DFT results

Formula, Space group, System, Theory, Result
Al4As3ScSe3, #25, -, DFT (PBEsol), average volume per atom 25.0 Å3/atom
Au6Ga2Sr, #12, "neutral Au-on-Sr antisite (Au_Sr), 36-atom cell", DFT (r2SCAN), mean radial shift ⟨Δr⟩ of the defect's first neighbours (negative if inward) -0.048 Å; largest host-atom relaxation distance 0.124 Å